DFT results

- rhombohedral Zn2STe [R3m, no. 160]: PBE mean atomic volume 24.9 Å³/atom
- trigonal sodium germanide (NaGe2) [P-3m1, no. 164], in the SrGe2 lattice: PBEsol (remark: without LO-TO splitting) highest-frequency Γ mode without LO–TO splitting 243 cm-1